Simulation summary

(112̄0)-oriented MnNiF₆ surface in R3̄, 12.4 Å film by HISS → ionization potential 9.79 eV
(112̄0)-oriented YScAu₂Ge₂ surface in P3m1, 4.4 Å film by r2SCAN+D3(BJ)+SOC (remark: doubtful: it includes the strain energy of another functional's geometry) → surface energy σ 1.52 J m-2
(001)-oriented CrRh₂Te₄ surface in C2/m, 5.9 Å film by PBEsol → calculated band gap 0.00 eV
ZrVI₆ in P3̄1m, Te(I) center, 1 in 18 by rVV10 (remark: not the ground state) → total spin moment per cell 8 Bohr magnetons, maximum atom-resolved spin moment 2.506 Bohr magnetons
NbRh3In2 in P4/mmm by r2SCAN → bulk modulus 188 GPa
GaAlAsSb in P3m1, Ge(Sb) center (next to 4 Ga), 1 in 9 by AM05 (remark: doubtful: it includes the strain energy of another functional's geometry) → energy of substitution 0.36 eV
(101̄0)-oriented NaLiTa₂S₄ surface in P3̄m1, 11.6 Å film by r2SCAN → surface energy σ 1.44 J m-2
Zr₆VGa₂ in P6̄2m by MACE-MPA-0 (machine-learned potential) → bulk modulus 90 GPa
YCd2SbO6 in R3 by PBE0 → calculated maximum bandgap in the neighbourhood of the Fermi energy 4.266 eV, calculated HOMO-LUMO gap 4.266 eV
RuSeTe in P2₁3 by HSE06 → volume per atom 19.6 Å³ per atom
SrPd₄Ag in F4̄3m by HSE12s → bulk modulus 97 GPa
Hf₂FeIr₂CoGa₂ in P4̄m2 by PBEsol → bulk modulus 213 GPa
Cr3Si-type Nb₃Rh, Co(Nb) center, 1 in 24 by HSE06 → energy of substitution 1.71 eV
Na3InSb2 in P21/c, Ge substituting for Sb (site 3 of 4), 1 in 16 by r2SCAN+rVV10 (remark: doubtful) → calculated maximum bandgap in the neighbourhood of the Fermi energy 0.586 eV
RhPtPd₄, (001)-oriented film, about 13 Å thick (on the ordered crystal's own axes), with Ag for the outermost Pd by r2SCAN → magnetic moment per atom 0.55 μ_B/atom
AgAlSiS4 in I-4, Ga substituting for Al, 1 in 5 by SevenNet-0 (machine-learned potential) → energy of substitution 0.99 eV
TiNi3 in I4/mmm, (100) surface, 5.3 Å film by r2SCAN → surface energy σ 2.69 J m-2
(100)-oriented TiVO₃ surface in P2₁/m, 9.1 Å film by PBEsol (remark: doubtful) → WF 4.54 eV
B2 RuAl in Pm3̄m by MS1 → density of states N(E) averaged over approximately EF ± 0.4 eV 0.740 states/eV per atom
Ti10VSb5 in C2, neutral Ti vacancy (15-fold site), 32-atom cell, from the pure elements by MACE-MPA-0 (machine-learned potential) → defect formation energy 1.58 eV
VPt₈ in I4/mmm by r2SCAN+rVV10 → density of states N(E) averaged over approximately EF ± 0.4 eV 0.980 states/eV per atom
InSbO₃ in R3m by PBEsol → lowest optical-branch frequency at the BZ center (negative for an imaginary mode) 128.7 1/cm, average high-frequency dielectric constant 4.475, mean long-wavelength refractive index 2.115, refractive index difference ne − no -0.077
Mn6Co6WGe5 in P-62m, middle pair by AM05 → density of states N(E) averaged over approximately EF ± 0.4 eV 0.934 states/eV per atom, spin polarisation of the electronic states near the Fermi level -15.36 %, maximum atom-resolved spin moment 2.567 Bohr magnetons
K₂TlGaF₆ in R3̄, Br(F) center, 1 in 18 by PBEsol → energy of substitution 2.23 eV
Sr₂In in I4/mmm, neutral Vac(Sr) center, 27-atom cell, In-rich by r2SCAN → defect formation energy 1.12 eV
Fe₂Sb₂SeS in P1̄ by PBEsol → E_f -0.43 eV atom⁻¹
Cr₅BSi₃ in P6₃/mcm, Nb(Cr) center (8-fold site), 1 in 20 by PBEsol → a-axis lattice constant 6.964 angstrom, cell length c 4.711 angstrom, doped-site bond distance d_avg, averaged over the 8 nearest neighbours 2.500 angstrom, ΔV_atom/V_atom 2.255 %
(100)-oriented Cu₈Ge surface in I4/mmm, 11.4 Å film by r2SCAN → average nearest-neighbor distance ⟨dNN⟩ 2.472 angstrom, film thickness measured between the outermost atomic centers 9.934 angstrom, separation of the closest pair of atoms 2.411 angstrom
Ca₂HfTaN₄ in P2/m by r2SCAN+SOC → density of states N(E) averaged over approximately EF ± 0.4 eV 0.198 states/eV per atom
SrCaRuGa in Pm by PBEsol → volume per atom 30.1 Å³ per atom
Hf₄CuS₈ in I4̄m2, neutral Vac(S) center (4-fold site), 26-atom cell, from the pure elements by SevenNet-l3i5 (machine-learned potential) → defect formation energy 3.81 eV
YScAg₄ in P4/mmm by PET-OMAD-S (machine-learned potential) → modulus of rigidity (Hill average) 35.93 GPa, E_Hill 95.19 GPa, second-order elastic constant C11 109.4 GPa, second-order elastic constant C12 88.11 GPa, second-order elastic constant C13 66.99 GPa, second-order elastic constant C33 153.0 GPa